r2SCAN+rVV10 run on Bi/Os(0001) (single adatom) finished: minimum adatom–Os distance in the ground-state adsorption geometry = 2.77 Å, adsorption height at the most stable site, measured from the clean surface's topmost atom = 2.26 Å, Bader charge at the preferred adsorption site = 0.37 e, magnitude of the adatom's Hirshfeld magnetic moment (spin only) at the lowest-energy site = 0.00 Bohr magnetons, E_hcp − E_fcc = -0.050 eV